According to HSE, Ba3Ir2O9 (space group R-3c) (temperature: 300) (remark: without scattering by spins) has a highest principal lattice thermal conductivity at 300 K from the Peierls–Boltzmann equation with the HSE06 hybrid functional of 1.04 W/mK, an average isotopically pure lattice thermal conductivity at 300 K (BTE, HSE06) of 0.99 W/mK, a lattice contribution to the a-axis thermal conductivity at 300 K (HSE06 + BTE) of 0.96 W/mK, a lattice thermal conductivity κb at 300 K from HSE06 BTE calculations of 0.96 W/mK and a lattice thermal cond. κ_latt ∥ c (T = 300 K, HSE06, Boltzmann eq.) of 1.04 W/mK. According to PBEsol, with HSE06's band energies, CaGeF6 (space group Fm-3m) has an acoustic-phonon share of the inverse hole mobility 1/μh (nearest 5%) of 0.00 %, a hole momentum relaxation time of 2 fs, a hole mobility along the highest-mobility axis (full matrix elements) of 0.0 cm² V⁻¹ s⁻¹, an absolute value of the Seebeck coefficient S at p = 10¹⁸ cm⁻³ (p-type, same model) of 790 μV K⁻¹, a valence-band DOS mass m*_DOS based on HSE06 band energies of 16.42 m_e and a hole weighted mobility μw (mobility × DOS mass^(3/2)) of 33 cm² V⁻¹ s⁻¹. At the r²SCAN level, AlFeNb6 (space group Pm-3) shows a theoretical density of 7.83 g/cm^3, an energy relative to the most stable decomposition products of 27 meV/atom, a cohesive energy (E_coh) of 5.97 eV/atom and a DOS at the Fermi level of 0.76 per eV per atom. At the strained cells' stresses (r2SCAN+rVV10) level, Zn2Hg2TeSe3 (space group C2) shows a longitudinal modulus used as AMSET input of 82 GPa.